Simulation summary

1. EtCp adsorbed on Ni-terminated δ-Ni2Si(100) (axes b < a < c): rev-vdW-DF2 shortest bond from adsorbate C to surface Ni 2.10 Å, longest C-C bond length within the adsorbate 1.53 Å
2. Ni(EtCp)2 adsorbed on Ni(111): rev-vdW-DF2 shortest bond from adsorbate C to surface Ni 2.07 Å, longest C-C bond length within the adsorbate 1.53 Å, longest Ni-C bond length within the adsorbate 2.32 Å
3. CH3 on Al/Ni-terminated NiAl(110) with 7.5 preadsorbed Cl atoms/nm², 0.94 nm² cell: rev-vdW-DF2 shortest bond from adsorbate C to surface Ni 2.08 Å, C-H bond length within the adsorbate 1.10 Å
4. aniline adsorbed on bare NiSi(010), in the setting Pnma, whose b is the shortest axis, coverage 0.89 per nm², intact: rev-vdW-DF2 (remark: may include a relaxation of the slab itself; the thin slab distorts; the surface is metastable, as it has a lower form) shortest bond from adsorbate C to surface Ni 2.12 Å